* CeHf3Si4 in Pm, +0.5% uniaxial strain along [100]: r²SCAN longest Ce–X distance (X = first-shell neighbor) 3.065 Å, mean lateral strain ε_lat -0.126 %
* CeNi4Si in Cmmm, under biaxial strain of -1.5% in the (001) plane: GGA-PBE longest Ce–X distance (X = first-shell neighbor) 3.227 Å, strain component in the direction normal to (001) 1.260 %
* CeSi in Pnma: GGA-PBE longest Ce–X distance (X = first-shell neighbor) 3.208 Å